{"compound": "dehydrated a-SiO2 (1.4 free OH nm⁻², strained and exposed Si)", "system": "reaction [C6H5N]H* + HfCl4 → [C6H5N]HfCl3* + HCl at a full inhibitor layer of aniline (bound by aniline → C6H6N* + H*; 1.4 per nm²), A = 1.45 nm², P = 10 Pa", "method": "transition-state theory on ωB97M-V//r2SCAN+rVV10", "remark": "not checked against measurements; from a constrained structure, not a true saddle; one patch of a glass that a learned potential made; the slab has a lower form; with estimated vibrations", "log10 of the first-order rate constant for reaction of the adsorbed species, in s⁻¹, at 250 °C": -4.1}